First-principles data

## S2 Te4 in C2/m
r2SCAN+rVV10 results
enthalpy of formation: 0.1 eV/atom

## westerveldite (iron arsenide), (101)-oriented surface
DFT-r2SCAN results
E_surf: 1.1 J/m^2

## calcium hafnium germanide (Ca3Hf2Ge) in Pm
DFT-r2SCAN results
ρ: 5.07 g cm⁻³
energy above the convex hull of competing phases: 53 meV/atom
E_coh: 4.12 eV/atom
total DOS at the Fermi energy: 0.37 per eV per atom

## orthorhombic beryllium silicon nitride(010)
DFT-r2SCAN results
E_surf: 2.6 J/m^2